Q: What does r2SCAN+rVV10 give for the reaction Si-CH3 + CH3OH → Si-OCH3 + CH4 of one molecule with one Si-CH3 bond in amorphous SiCN:H dielectric whose H atomic fraction is 39% (represented by Si36N22C28H54) (at one 1.87 Å bond picked as typical, with the attacked Si bonded to 1 H and 3 C, and the leaving C to 3 H and 1 Si at angles of 105°, 113° and 114° to the bond, in the product) (remark: the glass is a bond-switching model)?
A: The Bader charge of the attacked Si is 2.87 e and the Bader charge of the molecule's O is -1.40 e.

Task: estimate the r2SCAN+rVV10 result for the reaction Si-O + HBr → Si-Br + H-O of one molecule with one Si-O bond in amorphous SiO2 network (product state for one 1.64 Å Si–O bond chosen for a low-energy transition state, attacked Si bonded to 4 O, leaving O bonded to 2 Si with a bond angle of 128°) (remark: a learned potential made the glass).
Answer: Bader charge of the attacked Si 3.14 e, Bader charge of the leaving O -1.46 e, Bader charge of the molecule's Br -0.68 e and Bader charge of the transferred H 0.66 e

Task: estimate the r2SCAN+rVV10 result for the reaction Si-H + NH3 → Si-NH2 + H2 of one molecule with one Si-H bond in amorphous silicon nitride with 20 at.% incorporated H (SiN:H, simulated as Si44N62H26) (at one 1.46 Å bond picked as typical, with the attacked Si bonded to 1 H and 3 N, and the leaving H to 1 Si, before the molecule comes) (remark: the glass is a bond-switching model).
Answer: Bader charge of the attacked Si 2.92 e and Bader charge of the leaving H -0.64 e

Task: estimate the r2SCAN+rVV10 result for the reaction Si-C + H2O → Si-OH + H-C of one molecule with one Si-C bond in a-SiC:H (42 at.% H, Si40C44H60) (at one 1.91 Å bond picked for a low product, with the attacked Si bonded to 1 H and 3 C, and the leaving C to 1 H and 3 Si at angles of 101°, 103° and 131° to the bond, at the transition state) (remark: the glass is a bond-switching model).
Answer: Bader charge of the attacked Si 2.66 e, Bader charge of the leaving C -1.84 e, Bader charge of the molecule's O -1.38 e and Bader charge of the transferred H 0.65 e

Task: estimate the r2SCAN+rVV10 result for the reaction Si-O + NH3 → Si-NH2 + H-O of one molecule with one Si-O bond in a-SiO2 with OH:Si = 1:6 (Si36O75H6 cell) (one typical site, d(Si–O) = 1.62 Å, ∠Si–O–Si = 137°, attacked Si coordination 4 O, leaving O coordination 2 Si, molecule not yet present) (remark: the glass is a bond-switching model).
Answer: Bader charge of the attacked Si 3.27 e and Bader charge of the leaving O -1.63 e

Task: estimate the r2SCAN+rVV10 result for the reaction Si-O + HF → Si-F + H-O of one molecule with one Si-O bond in amorphous MgSiO3 network (at one 1.59 Å bond picked for a low transition state, with the attacked Si bonded to 4 O, and the leaving O to 1 Si and 2 Mg at angles of 90° and 135° to the bond, with the molecule beside it, before it reacts) (remark: a learned potential made the glass; other bonds change too).
Answer: Bader charge of the attacked Si 3.21 e, Bader charge of the leaving O -1.58 e, Bader charge of the molecule's F -0.81 e and Bader charge of the transferred H 0.71 e

Q: What does r2SCAN+rVV10 give for the reaction Si-O + HBr → Si-Br + H-O of one molecule with one Si-O bond in organosilicate glass (SiCOH) with two methyl groups to three Si (modelled as Si27C18O45H54) (at one 1.63 Å bond picked for a low transition state, with the attacked Si bonded to 3 O and 1 C, and the leaving O to 2 Si at an angle of 140° to the bond, with the molecule beside it, before it reacts) (remark: the glass is a bond-switching model)?
A: The Bader charge of the attacked Si is 3.15 e, the Bader charge of the leaving O is -1.64 e, the Bader charge of the molecule's Br is -0.20 e and the Bader charge of the transferred H is 0.20 e.

Task: estimate the r2SCAN+rVV10 result for the reaction Si-C + H2 → Si-H + H-C of one molecule with one Si-C bond in H-free a-SiO_xC_y with 9 at.% C (cell composition Si42C10O64) (at one 1.89 Å bond picked as typical, with the attacked Si bonded to 2 O and 2 C, and the leaving C to 4 Si at angles of 84°, 103° and 112° to the bond, in the product) (remark: the glass is a bond-switching model).
Answer: Bader charge of the attacked Si 2.98 e, Bader charge of the leaving C -2.02 e, Bader charge of the molecule's attacking H -0.67 e and Bader charge of the transferred H 0.06 e

Task: estimate the r2SCAN+rVV10 result for the reaction Si-Si + HF → Si-F + H-Si of one molecule with one Si-Si bond in a-Si:H with 10 at.% H (H12Si108 model) (at one 2.37 Å bond picked as typical, with the attacked Si bonded to 4 Si, and the leaving Si to 4 Si at angles of 90°, 96° and 116° to the bond, at the transition state) (remark: a learned potential made the glass; the highest of 2 saddles).
Answer: Bader charge of the attacked Si 0.13 e, Bader charge of the leaving Si 0.12 e, Bader charge of the molecule's F -0.77 e and Bader charge of the transferred H -0.29 e

Q: What does r2SCAN+rVV10 give for the reaction Si-C + HF → Si-F + H-C of one molecule with one Si-C bond in H-containing amorphous SiOCN (11 at.% H, simulated as Si40O40N18C10H14) (at one 1.84 Å bond picked for a low transition state, with the attacked Si bonded to 2 O, 1 N and 1 C, and the leaving C to 4 Si at angles of 96°, 103° and 119° to the bond, at the transition state) (remark: the glass is a bond-switching model; other bonds change too; the highest of 2 saddles; the H passes by way of another atom; a higher saddle may lie on the way)?
A: The Bader charge of the attacked Si is 3.20 e, the Bader charge of the leaving C is -2.73 e, the Bader charge of the molecule's F is -0.85 e and the Bader charge of the transferred H is 0.66 e.

Task: estimate the r2SCAN+rVV10 result for the reaction Si-O + HBr → Si-Br + H-O of one molecule with one Si-O bond in amorphous Si2N2O network (in the transition state, for a 1.63 Å bond chosen as representative, where the Si under attack is bound to 2 O and 2 N and the departing O to 2 Si at 135° to the bond) (remark: a learned potential made the glass; the highest of 2 saddles).
Answer: Bader charge of the attacked Si 3.15 e, Bader charge of the leaving O -1.60 e, Bader charge of the molecule's Br -0.34 e and Bader charge of the transferred H 0.32 e

Q: What does r2SCAN+rVV10 give for the reaction Si-O + HF → Si-F + H-O of one molecule with one Si-O bond in BPSG with an atomic ratio B:P:Si = 3:2:14 (modeled as Si28B6P4O75) (reactant geometry with the molecule by one typical bond, r(Si–O) = 1.61 Å, θ(Si–O–Si) = 137°, CN(attacked Si) = 4 O, CN(leaving O) = 2 Si) (remark: the glass is a bond-switching model)?
A: The Bader charge of the attacked Si is 3.27 e, the Bader charge of the leaving O is -1.62 e, the Bader charge of the molecule's F is -0.79 e and the Bader charge of the transferred H is 0.76 e.

Q: What does r2SCAN+rVV10 give for the reaction Si-CH3 + HF → Si-F + CH4 of one molecule with one Si-CH3 bond in organosilicate glass (SiCOH) with one methyl group to each Si (modelled as Si22C22O33H66) (at one 1.85 Å bond picked for a low transition state, with the attacked Si bonded to 2 O and 2 C, and the leaving C to 3 H and 1 Si at angles of 111°, 111° and 113° to the bond, with the molecule beside it, before it reacts) (remark: the glass is a bond-switching model)?
A: The Bader charge of the attacked Si is 3.04 e, the Bader charge of the leaving C is -0.73 e, the Bader charge of the molecule's F is -0.80 e and the Bader charge of the transferred H is 0.75 e.

Task: estimate the r2SCAN+rVV10 result for the reaction Si-O + H2O → Si-OH + H-O of one molecule with one Si-O bond in amorphous Al2SiO5 network (at one 1.61 Å bond picked for a low transition state, with the attacked Si bonded to 4 O, and the leaving O to 1 Si and 1 Al at an angle of 122° to the bond, before the molecule comes) (remark: a learned potential made the glass).
Answer: Bader charge of the attacked Si 3.24 e and Bader charge of the leaving O -1.62 e

Q: What does r2SCAN+rVV10 give for the reaction Si-O + HBr → Si-Br + H-O of one molecule with one Si-O bond in PSG with a 1:8 P:Si atomic ratio (modeled as Si32P4O74) (pre-reaction complex at one 1.63 Å bond chosen for a low-energy transition state, attacked Si bonded to 4 O, leaving O bonded to 2 Si, Si–O–Si angle 127°) (remark: the glass is a bond-switching model)?
A: The Bader charge of the attacked Si is 3.27 e, the Bader charge of the leaving O is -1.63 e, the Bader charge of the molecule's Br is -0.18 e and the Bader charge of the transferred H is 0.19 e.

Q: What does r2SCAN+rVV10 give for the reaction Si-C + H2O → Si-OH + H-C of one molecule with one Si-C bond in organosilicate glass (SiCOH) with 25% of its bridges as Si-CH2-Si (Si32C16O48H32 model) (before the molecule arrives at one representative 1.86 Å Si–C bond, attacked Si coordinated by 3 O and 1 C, leaving C by 2 H and 2 Si at 106°, 109° and 117° to that bond) (remark: the glass is a bond-switching model)?
A: The Bader charge of the attacked Si is 3.15 e and the Bader charge of the leaving C is -1.49 e.